HSEsol gives thallium magnesium bromide (TlMgBr3) (Pnma, #62) a calculated E_gap of 4.00 eV.
r²SCAN predicts that nickel indium hydride (Ni3InH) (P6_3/mmc, #194) (element: H) has an energy above hull (E_hull) of the H-free host framework of 54 meV/atom.
PBE gives lanthanum iron oxide (La3Fe2O10) (C2/m, #12) an atomic volume of 13.1 Å³/atom.
PBE gives AlCrO2(OH)2 (Pc, #7) a crystallographic density D_x of 3.57 g/cm^3 and a cohesive energy of 5.01 eV per atom.
r2SCAN+rVV10 gives lithium yttrium bromide (Li3YBr6) (C2, #5) an E_form of -1.89 eV per atom.
HSE06 predicts that lithium strontium calcium fluoride (Li2SrCaF6) (Cm, #8) has an E_form of -3.60 eV per atom.
PBE+U gives Be4CrO5 (P42/mmc) a net magnetic moment μ of 0.00 Bohr magnetons per atom.
r²SCAN predicts that intermetallic CaAu4Bi (F-43m, #216) has an E_form of -0.43 eV per atom.
r²SCAN predicts that alpha-TiCr2 has a compression modulus of 213 GPa. Experimentally, TiCr2 (C14, P63/mmc) has a bulk modulus of 159 GPa.
r2SCAN+rVV10 predicts that chromium titanium oxide (CrTiO3) (R3c, #161) has an E_form of -2.84 eV per atom.
r²SCAN gives cadmium manganese telluride (CdMn3Te4) (P-4m2, #115) an atomic volume of 32.3 Å³/atom.
r2SCAN+rVV10 gives palladium chloride (Pd5Cl14) (C2/m, #12) an atomic volume of 22.9 Å³/atom.
r²SCAN predicts that intermetallic ThMnCo2Ni2 (Cmmm, #65) has an atomic volume of 14.5 Å³/atom.
r²SCAN gives lanthanum iridium arsenide (LaIrAs) (I4_1md, #109) an atomic volume of 22.1 Å³/atom.
r2SCAN+rVV10 predicts that Ca2C6S (R-3m, #166) has a crystallographic density D_x of 2.56 g/cm^3, a signed distance to the hull of all other phases (positive above) of 9 meV/atom, a cohesive energy of 6.57 eV per atom and a N(E_F) of 0.16 per eV per atom.
r2SCAN+U predicts that Er2Cr4O15 (P-3) has a crystallographic density D_x of 3.69 g/cm^3.
r²SCAN gives intermetallic Pd6CuZn2Tl (P4/nmm, #129) a shear modulus μ of 47 GPa and a Young's modulus of 128 GPa.
r²SCAN gives lutetium zinc silicide (LuZnSi) (I-4m2, #119) a shear modulus μ of 61 GPa and a Young's modulus of 152 GPa.
r²SCAN predicts that hafnium niobium gallium carbide (HfNbGaC) (R3m, #160) has an E_form of -0.68 eV per atom.
PBE gives Ti2BO4 (Fd-3m, #227) an atomic volume of 8.8 Å³/atom.
r2SCANh predicts that TlBO3 (C2/c) has a calculated smallest direct gap of 2.47 eV, a calculated SOC-corrected band gap of 2.42 eV, a crystallographic density D_x of 8.12 g/cm^3 and a signed distance to the hull of all other phases (positive above) of 77 meV/atom.
r²SCAN gives barium aluminum molybdenum oxide (Ba2AlMoO6) (Fm-3m, #225) a net magnetic moment μ of 0.10 Bohr magnetons per atom.
r²SCAN gives potassium zinc tungsten oxide (K2Zn2W3O12) (P1, #1) a crystallographic density D_x of 5.19 g/cm^3, a signed distance to the hull of all other phases (positive above) of 60 meV/atom and a cohesive energy of 5.47 eV per atom.
r²SCAN gives rhenium cobalt beryllium silicide (Re2Co2BeSi) (Cmcm, #63) a shear modulus μ of 193.5 GPa and a Young's modulus of 482 GPa.
r²SCAN gives lanthanum tungsten oxide (LaWO3) (Pnma, #62) a maximum magnetic moment on an individual atom of 1.10 μB, a magnetisation μ_0M of 0.00 T and a lowest energy among non-FM spin configurations, referenced to FM of -358 meV per magnetic atom.
HSE06 gives BaPbHgF6 (Imm2) a calculated smallest direct gap of 4.83 eV.
the learned potential PET-OMATPES, at its own relaxed structure and not DFT's predicts that intermetallic Th2Zr2Fe15 (R-3m, #166) has a MLIP-relaxed volume of 15.01 Å³/atom, a formation energy ΔE_f with structures relaxed and evaluated by a machine-learned interatomic potential of 0.040 eV per atom and an energy relative to competing phases from a machine-learning potential at its own optimized geometries of 108 meV/atom.
r2SCAN+U gives strontium manganese technetium oxide (SrMnTc2O6) (R3, #146) a crystallographic density D_x of 6.13 g/cm^3.
r²SCAN predicts that calcium platinum boride (CaPt4B) (P6/mmm, #191) has a crystallographic density D_x of 14.20 g/cm^3, a cohesive energy of 5.88 eV per atom and a N(E_F) of 0.44 per eV per atom.
r²SCAN predicts that titanium chromium antimonide (Ti5CrSb2) (I4/mcm, #140) has a shear modulus μ of 64 GPa and a Young's modulus of 161 GPa.
HSE06 predicts that OsAsTe (P2_1, #4) has a calculated smallest direct gap of 1.95 eV.
r2SCAN+U predicts that CuMn2F6 (Pbcn) (remark: the magnetic order is undecided) has a maximum magnetic moment on an individual atom of 4.21 μB, a magnetisation μ_0M of 0.00 T and a lowest energy among non-FM spin configurations, referenced to FM of -51 meV per magnetic atom.